Computed values

Formula  Symmetry  Case  Theory  Remark  Result  experimental value
Ti9NbZn2  #123  neutral Ti monovacancy (site 2 of 4), supercell size: 24 atoms  PBEsol  doubtful: the average over energy may be far from the value at the Fermi level itself, and can even change the other way  density of states N(E) averaged over approximately E_F ± 0.4 eV 1.388 states/eV per atom  -
La4Pd3Ag  #25  Li substitutional on Pd (site 1 of 3), 1 in every 12 substituted  r²SCAN  -  length of lattice vector a 4.022 angstrom; unit-cell parameter b 4.831 angstrom; lattice constant c 10.99 angstrom; average bond length at the dopant site (9 nearest neighbors) 3.203 angstrom; volume change per atom 1.054 %  -
Mn3Sn  #225  -  MS1  not the ground state  computed energy band gap 0.00 eV  Mn3Sn (P63/mmc): band gap 0 eV (a metal, no gap)
In4S2Se3Te  Pm  -  r²SCAN+D3(BJ)  -  computed direct band gap 0.740 eV  -
Ti5In  #189  -  PBEsol  -  E_f -0.08 eV atom⁻¹  -
ScAgGe  P-62m  -  TM  doubtful: it includes the strain energy of another functional's geometry  E_f -0.63 eV atom⁻¹  -
TiNbMo5 (010) surface  #42  11.2 Å thick  optPBE-vdW  -  work function Φ 4.67 eV  -
Zn2SeTe  P3m1  S substituting for Te (site 3 of 4), 1 in 12  PBEsol  -  ΔE_sub -0.85 eV  -
Mg2Ir3Sb  -  (10-10) film, about 8 Å thick (on the ordered crystal's own axes), with Zn for the outermost Mg  HSE06  -  computed energy band gap 0.00 eV  -
Ca3PtZn8  #166  Ag substitutional on Zn (6-fold site), 1 in every 32 substituted  r²SCAN+SOC  -  density of states N(E) averaged over approximately E_F ± 0.4 eV 0.410 states/eV per atom  -
Ti6Ga2C  #225  -  optPBE-vdW  -  density of states N(E) averaged over approximately E_F ± 0.4 eV 1.084 states/eV per atom; maximum site-projected spin moment 0.232 μ_B  -
Ca6Mg5Al  #12  neutral Ca monovacancy (next to 2 Al, 6 Ca and 6 Mg), supercell size: 24 atoms  PBEsol  -  density of states N(E) averaged over approximately E_F ± 0.4 eV 0.773 states/eV per atom  -
CaTaIr (101) surface  #129  11.2 Å thick  optPBE-vdW  -  work function Φ 3.98 eV  -
SnGe3Si  Cm  neutral Ge vacancy (next to 3 Si and 1 Sn), 30-atom cell  r²SCAN  -  mean radial displacement of the defect's first coordination shell (positive outward) -0.530 angstrom; greatest distance moved by any host atom 2.284 angstrom  -
Y3Ru2Au  #123  -  PBEsol  -  elastic stiffness constant C33 158.7 GPa; elastic stiffness constant C44 40.62 GPa; Voigt-Reuss-Hill Poisson ratio ν_VRH 0.327; polycrystalline longitudinal sound velocity 4.326 km s⁻¹; transverse acoustic velocity v_T in polycrystalline form 2.193 km s⁻¹; elastic-constant Debye temperature T_D 269.5 K  -
ordered Cd0.2Hg0.8Se0.8Te0.2 (100) surface  #119  6.6 Å thick  PBEsol  -  computed energy band gap 0.48 eV  -
LaGaAl3  I4mm  (100) surface, 4.3 Å film  HSE06  -  work function Φ 4.14 eV  -
CdZn6S7  #5  neutral S monovacancy (site 1 of 4), supercell size: 28 atoms  r²SCAN  -  mean radial displacement of the defect's first coordination shell (positive outward) -0.219 angstrom; greatest distance moved by any host atom 0.895 angstrom  -
ordered Sn0.5Si0.5O2  #65  Ge substitutional on Si, 1 in every 4 substituted  PBEsol  -  ΔE_sub 2.67 eV  -
Ir21Al2Cd  #71  -  r²SCAN  -  density 20.35 g/cc; nearest-neighbor distance averaged over all atoms 2.672 angstrom; length of lattice vector a 5.455 angstrom; unit-cell parameter b 7.690 angstrom; lattice constant c 16.35 angstrom; average distance between Cd and its 12 nearest neighbours 2.783 angstrom  -
eta2-AlCu  C2/m  Bi substituting for Al (next to 5 Al and 6 Cu), 1 in 15  HISS  -  density of states N(E) averaged over approximately E_F ± 0.4 eV 0.198 states/eV per atom  -
TaAsTe (001) surface  #71  12.9 Å thick  PET-OMAD-S (machine-learned potential)  -  surface energy per unit area 1.17 J m⁻²  -
YHfP2 (11-20) surface  #166  3.8 Å thick  r²SCAN  -  nearest-neighbor distance averaged over all atoms 2.523 angstrom; slab thickness between the outermost nuclei 2.184 angstrom; minimum nearest-neighbour distance 2.468 angstrom  -
MgAg2GeS4 (100) surface  #82  14.1 Å thick  HSE06  -  computed energy band gap 2.23 eV  -
ZrCo3B2  R-3m  Hf substituting for Zr (site 1 of 2), 1 in 6  r²SCAN+SOC  -  ΔE_sub -0.13 eV  -
LaVNiP2 (100) surface  #119  7.6 Å thick  r²SCAN  -  conduction band minimum below the vacuum level 3.83 eV  -
Hf3RhCo2  P4/mmm  -  MVS  -  density of states N(E) averaged over approximately E_F ± 0.4 eV 0.634 states/eV per atom; degree of spin polarisation around E_F 32.28 %  -
Fe3Nb3SO11  #1  two widely spaced dopants  r²SCAN  not the ground state; doubtful: the run may have ended in a false, metastable or unconverged electronic or spin state  total magnetic moment per cell 28 μ_B  -
Ba8La (100) surface  #139  12.6 Å thick  PBEsol  -  density of states N(E) averaged over approximately E_F ± 0.2 eV 2.070 states/eV per atom  -
Hf4ZrC5  I4/mmm  -  r²SCAN  -  density of states N(E) averaged over approximately E_F ± 0.2 eV 0.116 states/eV per atom  -
SrZnB2O5  #5  neutral interstitial B, supercell size: 27 atoms  DD-RSH-CAM  doubtful  computed largest energy gap near the Fermi level 3.547 eV  -
LaYBi2  R-3m  -  PBEsol  -  elastic-constant Debye temperature T_D 198.1 K  -